Simulation summary

1. CaNb2O4 (Pbcm, No. 57), for T = 600 K: r²SCAN κ_lat 12 W/m·K, lattice thermal conductivity without isotope scattering 12 W/m·K, lattice thermal conductivity at a grain size of 100 nm 8.5 W/m·K, lattice contribution to the thermal diffusivity 3.9 mm²/s, C_V 3.05 MJ/(m³ K), heat-capacity-weighted anharmonic phonon linewidth as a percentage of frequency 1.3
2. alpha-barium hexafluorozirconate: r²SCAN electron Fröhlich coupling constant 13.5, average LO phonon energy 40 meV
3. indium monosulfide (InS) (Pnnm, No. 58): r2SCAN+SOC carrier concentration n = p in the undoped material at 900 K 1.2e+15 per cm³
4. Cu4O5Pt (P2/m, No. 10), for T = 600 K: r²SCAN a-axis phonon thermal conductivity κ_ph 14 W/m·K, κ_lat (b axis) 12 W/m·K, κ_L along c 14 W/m·K
5. BaPtS2 (Cmcm, No. 63), holes in the valence band: r2SCAN+SOC (remark: The undoped crystal's own electrons and holes change the coefficient by 10 μV/K or more up to 10¹⁹ per cm³ at 300 K, up to 10²⁰ at 600 K and up to 10²⁰ at 900 K, and the second set's often at heavier doping and lower temperature too. Those values, of which some even have their sign reversed, hang on the gap, and on giving electrons and holes the same relaxation time. r2SCAN usually makes a gap too narrow. HSE06 gives these bands a gap of 0.92 eV) thermopower at 600 K for a doping level of 1e+18 cm⁻³ -15 μV K⁻¹, thermopower at 600 K for a doping level of 1e+19 cm⁻³ 48 μV K⁻¹, thermopower at 600 K for a doping level of 1e+20 cm⁻³ 255 μV K⁻¹, thermopower at 600 K for a doping level of 1e+21 cm⁻³ 105 μV K⁻¹
6. MgCu2-type BaPd2, n-type conduction: HSE06+SOC maximum S²σ/τ at 300 K 11 ×10¹⁰ W/(m K² s), maximum S²σ/τ at 600 K 34 ×10¹⁰ W/(m K² s), maximum S²σ/τ at 900 K 49 ×10¹⁰ W/(m K² s)
7. SrMo2O2(P2O7)2 (P21/c): r2SCAN+U (remark: without LO-TO splitting) top zone-centre optical mode 1236 cm⁻¹
8. LuSn2Zn (P4/nmm, No. 129): r²SCAN bulk resistivity at room temperature 26.0 micro-ohm cm
9. AlAs3O9 (Cc, No. 9): r²SCAN frequency of the highest polar LO mode 1040 cm⁻¹
10. BeGe2N4Zn (I-4, No. 82), for T = 300 K: r²SCAN a-axis phonon thermal conductivity κ_ph 47 W/m·K, κ_lat (b axis) 47 W/m·K, κ_L along c 58 W/m·K
11. O12Ru2Y5 (C2/m, No. 12), for T = 600 K: r²SCAN 50% thermal conductivity accumulation frequency 70 cm⁻¹, 90% thermal conductivity accumulation frequency 211 cm⁻¹
12. As4Si3 (P-43m, No. 215): r²SCAN average LO phonon energy 43 meV